Zn₃MgHg₂Cd₂Se₈ in Cm, #8 by LDA (remark: doubtful: it includes the strain energy of another functional's geometry) => alloy formation enthalpy from the Pmm2 parent compounds CdHgZn₂Se₄ and CdHgMg₂Se₄ 1.362 meV/atom